Computed values

r2SCAN+rVV10 predicts that a (0001)-oriented surface of β-zirconium nitride chloride has an ionization potential (IP) of 6.87 eV.

HSE06 predicts that hexagonal GaB₄O₆N [P6₃mc] has a calculated minimum direct energy gap of 7.83 eV.

r2SCAN+U gives ErVO3 [Pnma] an E_f of -3.33 eV/atom.

r2SCAN+U gives triclinic cerium uranium oxide Ce₂U₅O₁₃ [P1] an average volume per atom of 14.8 Å^3/atom.

r2SCAN gives CsGe [C2/c] an E_f of -0.31 eV/atom.

PBEsol gives orthorhombic Mn₅CH₃ [Cmcm] a D_calc of 7.74 g cm⁻³ and a total density of states (TDOS) at EF of 0.63 per eV per atom.

r2SCAN predicts that rhombohedral sodium bismuth technetium oxide NaBiTc₂O₆ [R3] has a magnetic moment per atom of 0.00 μB per atom.

r2SCAN predicts that tetragonal Cs₃FeCl₂F₄ [P4/mmm] has a max. atomic moment of 3.92 Bohr magnetons, a magnetization of 0.00 T and an energetic preference for ferromagnetism over the lowest-lying alternative ordering of -133 meV per magnetic atom.